Task: estimate the BEEF-vdW result for a neutral missing Ge atom (VGe) in Y₈PtGe₃Te₄ (R3̄m) (relative to the pure elements, supercell of 32 atoms) (remark: doubtful: it includes the strain energy of another functional's geometry).
Answer: defect formation enthalpy ΔH_f 2.60 eV

Q: What does PBEsol give for a neutral C antisite on the Al site (CAl) in WAlC₂ (P3m1) (relative to the pure elements, supercell of 36 atoms)?
A: The defect formation enthalpy ΔH_f is 3.10 eV.

Q: What does r2SCAN give for a neutral I vacancy (next to 2 Ge) in Cs2GeI4 (I4/mmm) (35-atom cell, from the pure elements)?
A: The defect formation enthalpy ΔH_f is 2.25 eV.

Q: What does HSE06 give for a neutral missing Ga atom (VGa) (next to 6 Mg and 3 Sc) in MgScGa (P31m) (relative to the pure elements, supercell of 27 atoms) (remark: doubtful: it includes the strain energy of another functional's geometry)?
A: The defect formation enthalpy ΔH_f is 1.96 eV.

Q: What does AM05 give for a neutral missing Ge atom (VGe) (next to 1 Ge and 3 Si) in Ge₄Si₉C (Cm) (relative to the pure elements, supercell of 28 atoms) (remark: doubtful: it includes the strain energy of another functional's geometry)?
A: The defect formation enthalpy ΔH_f is 2.32 eV.

Q: What does HSE06 give for a neutral missing Ga atom (VGa) (site 2 of 3) in In₄Ga₃P₇ (Cm) (relative to the pure elements, supercell of 42 atoms) (remark: doubtful: it includes the strain energy of another functional's geometry)?
A: The defect formation enthalpy ΔH_f is 5.44 eV.

Task: estimate the r2SCAN result for a neutral missing Nb atom (VNb) (next to 2 Nb and 6 Ta) in Ta₁₃Nb₃ (Amm2) (32-atom host supercell, Ta-rich regime).
Answer: defect formation enthalpy ΔH_f 3.01 eV

Q: What does PBEsol give for a neutral missing Fe atom (Va_Fe) (site 3 of 6) in VFe₁₄Ir (Cmmm) (relative to the pure elements, supercell of 32 atoms) (remark: doubtful)?
A: The defect formation enthalpy ΔH_f is 1.85 eV.

Q: What does SevenNet-0 (machine-learned potential) give for a neutral La-on-Ca antisite in Ca2La4As3N2 (I4/mmm) (33-atom cell, from the pure elements)?
A: The defect formation enthalpy ΔH_f is -0.48 eV.

Task: estimate the r2SCAN result for neutral interstitial O (Oᵢ) in AlSeO₄F (P1̄) (relative to the pure elements, supercell of 28 atoms).
Answer: defect formation enthalpy ΔH_f 2.68 eV

Task: estimate the r2SCAN result for neutral interstitial Pt (Ptᵢ) in La₃RhPt₂Sn₃ (P31m) (relative to the pure elements, supercell of 27 atoms).
Answer: defect formation enthalpy ΔH_f 1.65 eV

Task: estimate the SevenNet-l3i5 (machine-learned potential) result for a neutral Rh antisite on the Fe site (RhFe) in Fe₂RhPd (P4/mmm) (relative to the pure elements, supercell of 32 atoms).
Answer: defect formation enthalpy ΔH_f 0.65 eV

Q: What does PBEsol give for neutral interstitial B (Bᵢ) in YFeIn₅ (P4/mmm) (relative to the pure elements, supercell of 28 atoms)?
A: The defect formation enthalpy ΔH_f is 1.77 eV.

Q: What does HSE06 give for a neutral Zn antisite on the La site (ZnLa) in La₂ZnGe (Fm3̄m) (relative to the pure elements, supercell of 32 atoms) (remark: doubtful: it includes the strain energy of another functional's geometry)?
A: The defect formation enthalpy ΔH_f is 1.04 eV.

Task: estimate the r2SCAN result for a neutral missing Zr atom (VZr) (site 1 of 2) in Hf₃Zr₂CN₄ (R3m) (relative to the pure elements, supercell of 30 atoms).
Answer: defect formation enthalpy ΔH_f 2.54 eV

Task: estimate the PET-OMat-S (machine-learned potential) result for a neutral Pb vacancy (site 2 of 3) in Mg2Pb3S3Se2 (Cm) (30-atom cell, from the pure elements).
Answer: defect formation enthalpy ΔH_f 1.82 eV

Q: What does r2SCAN-L give for a neutral Ag antisite on the Ga site (AgGa) in AgGaSe₂O₈ (C2/m) (relative to the pure elements, supercell of 48 atoms) (remark: doubtful: it includes the strain energy of another functional's geometry)?
A: The defect formation enthalpy ΔH_f is 5.13 eV.

Task: estimate the HSE06 result for a neutral He interstitial in SrCuGe (P-6m2) (24-atom cell, from the pure elements) (remark: doubtful: it includes the strain energy of another functional's geometry).
Answer: defect formation enthalpy ΔH_f 0.91 eV

Q: What does r2SCAN give for a neutral missing W atom (Va_W) in V₃W (P4/mmm) (32-atom host supercell, W-rich regime)?
A: The defect formation enthalpy ΔH_f is 3.46 eV.

Q: What does r2SCAN give for a neutral missing I atom (VI) in KSrBrI₂ (Cmcm) (relative to the pure elements, supercell of 30 atoms)?
A: The defect formation enthalpy ΔH_f is 3.98 eV.

Q: What does HSE06 give for a neutral missing Pb atom (VPb) in Sc₂Pd₂Pb (P4/mbm) (relative to the pure elements, supercell of 30 atoms) (remark: doubtful: it includes the strain energy of another functional's geometry)?
A: The defect formation enthalpy ΔH_f is 2.35 eV.

Q: What does PBEsol give for a neutral missing Pt atom (VPt) (site 1 of 4) in YPt₉Ga₂ (P4/mmm) (relative to the pure elements, supercell of 24 atoms)?
A: The defect formation enthalpy ΔH_f is 1.70 eV.

Q: What does r2SCAN-L give for a neutral missing Pd atom (VPd) in MgZrPd₂ (P4/mmm) (relative to the pure elements, supercell of 32 atoms) (remark: doubtful: it includes the strain energy of another functional's geometry)?
A: The defect formation enthalpy ΔH_f is 1.78 eV.

Q: What does r2SCAN give for a neutral missing Nb atom (VNb) (site 2 of 2) in Nb₂WMoSe₈ (P3m1) (relative to the pure elements, supercell of 36 atoms) (remark: doubtful: it includes the strain energy of another functional's geometry)?
A: The defect formation enthalpy ΔH_f is 4.88 eV.

Q: What does r2SCAN give for a neutral C interstitial in Ti3W5 (C2/m) (24-atom cell, Ti-rich)?
A: The defect formation enthalpy ΔH_f is -1.04 eV.

Task: estimate the r2SCAN result for a neutral missing Ba atom (VBa) (next to 2 Br, 2 Sb and 2 Se) in Ba₄SbSe₂Br (I4/mmm) (relative to the pure elements, supercell of 32 atoms) (remark: doubtful: it includes the strain energy of another functional's geometry).
Answer: defect formation enthalpy ΔH_f 4.29 eV

Q: What does HSE06 give for a neutral La antisite on the Au site (LaAu) (5-fold site) in LaAu₂Ge₂ (P4/nmm) (relative to the pure elements, supercell of 30 atoms) (remark: doubtful: it includes the strain energy of another functional's geometry)?
A: The defect formation enthalpy ΔH_f is 1.94 eV.

Task: estimate the r2SCAN result for neutral interstitial H (Hᵢ) in Ti₂NbSi₆ (C222) (relative to the pure elements, supercell of 36 atoms).
Answer: defect formation enthalpy ΔH_f 0.22 eV

Task: estimate the MS-B86bl result for neutral interstitial Ca (Caᵢ) in Ca₆As₃O₂ (I4/mmm) (relative to the pure elements, supercell of 33 atoms) (remark: doubtful: it includes the strain energy of another functional's geometry).
Answer: defect formation enthalpy ΔH_f -1.01 eV

Q: What does MACE-MPA-0 (machine-learned potential) give for neutral interstitial W (Wᵢ) in W₂SSe₃ (Imm2) (relative to the pure elements, supercell of 24 atoms) (remark: doubtful: it includes the strain energy of another functional's geometry)?
A: The defect formation enthalpy ΔH_f is 3.58 eV.

Task: estimate the PET-OMat-S (machine-learned potential) result for a neutral Rh antisite on the Te site (RhTe) (site 1 of 2) in La₄RhPtTe₂ (P2/m) (relative to the pure elements, supercell of 32 atoms).
Answer: defect formation enthalpy ΔH_f 2.77 eV

Q: What does HSE06 give for a neutral Ni antisite on the Y site (NiY) in Y₂Ni₃ZnGa₄ (P4̄m2) (relative to the pure elements, supercell of 30 atoms) (remark: doubtful: it includes the strain energy of another functional's geometry)?
A: The defect formation enthalpy ΔH_f is 3.89 eV.